{"compound": "tetragonal La2Rh4ZnSb3", "space_group": "P-4m2, no. 115", "method": "r²SCAN", "electrons per atom (filled shells, Zn 3d)": 10, "band centre from the Fermi level (filled shells, Zn 3d) [eV]": -7.36, "electrons per atom (filled shells, Sb 5s)": 1.5, "band centre from the Fermi level (filled shells, Sb 5s) [eV]": -10.27, "electrons per atom (filled shells, Sb 5p)": 3.4, "band centre from the Fermi level (filled shells, Sb 5p) [eV]": -3.78}
{"compound": "Ni2P", "space_group": "Fm-3m", "method": "r²SCAN", "electrons per atom (filled shells, Ni 3d)": 8.8, "band centre from the Fermi level (filled shells, Ni 3d) [eV]": -2.55, "electrons per atom (filled shells, P 3p)": 3.9, "band centre from the Fermi level (filled shells, P 3p) [eV]": -5.74}
{"compound": "monoclinic CsZnTiCl6", "space_group": "C2, no. 5", "method": "r2SCAN+U+rVV10", "electrons per atom (filled shells, Cs 5p)": 6.0, "band centre from the valence band top (filled shells, Cs 5p) [eV]": -7.52, "electrons per atom (filled shells, Zn 3d)": 10, "band centre from the valence band top (filled shells, Zn 3d) [eV]": -6.22, "electrons per atom (filled shells, Ti 3d)": 2.4, "band centre from the valence band top (filled shells, Ti 3d) [eV]": -2.40}
{"compound": "Cs2V5O13", "space_group": "I4mm", "method": "r2SCAN+U", "electrons per atom (filled shells, Cs 5p)": 6.0, "band centre from the valence band top (filled shells, Cs 5p) [eV]": -7.25, "electrons per atom (filled shells, V 3d)": 2.9, "band centre from the valence band top (filled shells, V 3d) [eV]": -4.57, "electrons per atom (filled shells, O 2p)": 4.8, "band centre from the valence band top (filled shells, O 2p) [eV]": -3.78}
{"compound": "orthorhombic La11Pd4Al9", "space_group": "Cmmm, no. 65", "method": "r²SCAN", "electrons per atom (filled shells, La 5d)": 2.2, "band centre from the Fermi level (filled shells, La 5d) [eV]": -1.99, "electrons per atom (filled shells, La 4f)": 0.2, "band centre from the Fermi level (filled shells, La 4f) [eV]": -1.39, "electrons per atom (filled shells, Pd 4d)": 9.2, "band centre from the Fermi level (filled shells, Pd 4d) [eV]": -3.56}
{"compound": "Rb2HfMoN4", "space_group": "I-4", "method": "r²SCAN", "electrons per atom (filled shells, Rb 4p)": 6.0, "band centre from the valence band top (filled shells, Rb 4p) [eV]": -10.93, "electrons per atom (filled shells, Hf 5d)": 2.2, "band centre from the valence band top (filled shells, Hf 5d) [eV]": -2.55, "electrons per atom (filled shells, Mo 4d)": 3.8, "band centre from the valence band top (filled shells, Mo 4d) [eV]": -3.59}
{"compound": "hexagonal La3Rh2In4", "space_group": "P-6, no. 174", "method": "r²SCAN", "electrons per atom (filled shells, In 5s)": 1.1, "band centre from the Fermi level (filled shells, In 5s) [eV]": -5.56, "electrons per atom (filled shells, In 5p)": 2.0, "band centre from the Fermi level (filled shells, In 5p) [eV]": -2.14}
{"compound": "trigonal LaFePoO6", "space_group": "P-31c, no. 163", "method": "r2SCAN+U", "electrons per atom (filled shells, La 5d)": 1.0, "band centre from the valence band top (filled shells, La 5d) [eV]": -2.83, "electrons per atom (filled shells, La 4f)": 0.2, "band centre from the valence band top (filled shells, La 4f) [eV]": -1.82, "electrons per atom (filled shells, Fe 3d)": 5.6, "band centre from the valence band top (filled shells, Fe 3d) [eV]": -5.52}
{"compound": "monoclinic EuCO2Cl", "space_group": "C2/m, no. 12", "method": "r²SCAN", "electrons per atom (filled shells, O 2p)": 4.6, "band centre from the valence band top (filled shells, O 2p) [eV]": -6.28, "electrons per atom (filled shells, Cl 3p)": 5.4, "band centre from the valence band top (filled shells, Cl 3p) [eV]": -4.95}
{"compound": "monoclinic K2GeTe4", "space_group": "P21/c, no. 14", "method": "r2SCAN+rVV10", "electrons per atom (filled shells, K 3p)": 6.0, "band centre from the valence band top (filled shells, K 3p) [eV]": -13.69, "electrons per atom (filled shells, Ge 4s)": 1.4, "band centre from the valence band top (filled shells, Ge 4s) [eV]": -9.00, "electrons per atom (filled shells, Ge 4p)": 2.5, "electrons per atom (filled shells, Te 5s)": 1.8}
{"compound": "orthorhombic Li2AcReN4", "space_group": "Pmn21, no. 31", "method": "r²SCAN", "electrons per atom (filled shells, Ac 6d)": 1.3, "band centre from the valence band top (filled shells, Ac 6d) [eV]": -2.68, "electrons per atom (filled shells, Ac 5f)": 0.4, "band centre from the valence band top (filled shells, Ac 5f) [eV]": -2.04, "electrons per atom (filled shells, Re 5d)": 4.2, "band centre from the valence band top (filled shells, Re 5d) [eV]": -4.19}
{"compound": "orthorhombic Pd14AuGe", "space_group": "Amm2, no. 38", "method": "r²SCAN", "electrons per atom (filled shells, Pd 4d)": 9.3, "band centre from the Fermi level (filled shells, Pd 4d) [eV]": -2.50, "electrons per atom (filled shells, Au 5d)": 9.7, "band centre from the Fermi level (filled shells, Au 5d) [eV]": -4.46, "electrons per atom (filled shells, Ge 4s)": 1.5, "band centre from the Fermi level (filled shells, Ge 4s) [eV]": -8.86}